| Compound | Symmetry | Case | Method | Result |
|---|---|---|---|---|
| CdI4Pb | P2/m, no. 10 | - | DFT (r2SCAN) | mean electron mass within the layers in r2SCAN 0.55 mₑ |
| RbSbB6O12 | R-3 | - | r2SCAN+rVV10 | density 2.88 g/cm³; energy above competing phases 31 meV/atom; cohesive energy 6.17 eV/atom |
| Na6Te5 | Imm2, no. 44 | - | DFT (r2SCAN) | formation energy -0.83 eV per atom |
| RuSbSc | Pnma, no. 62 | - | r2SCAN+rVV10 | frequency of ⁴⁵Sc's highest NQR line 3.51 MHz |
| Be2GeSiZr2 | P-6m2, no. 187 | - | phonons alone in PBEsol, at 300 K | mean free path of electrons at 300 K 35.5 nm |
| NaCuO2 (sodium cuprate(III)) | Pnma, no. 62 | - | hybrid DFT (HSE06) | theoretical band gap 2.90 eV |
| PoTe3Th | P4/nmm, no. 129 | wavelength: 1100, thickness: 10 | r2SCAN, for the best-conducting or the mean polarisation | energy of the lowest plasmon for the best-conducting or the mean polarisation 15.99 eV |
| La3Th | R-3m, no. 166 | - | DFT (r2SCAN) | volume 35.3 Å³ per atom |
| NaAu (sodium auride) | R-3m, no. 166 | - | DFT (PBEsol) | density 8.65 g/cm³; states at Fermi level 0.29 per eV per atom |
| P2PtSi3 | P1, no. 1 | - | an independent-particle absorption spectrum (r2SCAN+rVV10, shifted to HSE06's gap) | birefringence at 589 nm 0.784; refractive index at 589 nm 5.04; theoretical height of the onset of absorption above the band gap 0.76 eV |
| Be16O29Pb4SrTi4 | Cm, no. 8 | - | DFT (r2SCAN) | formation energy -2.79 eV per atom |
| FrO6TaU | P41, no. 76 | - | DFT (r2SCAN) | density 7.70 g/cm³; energy above competing phases -35 meV/atom |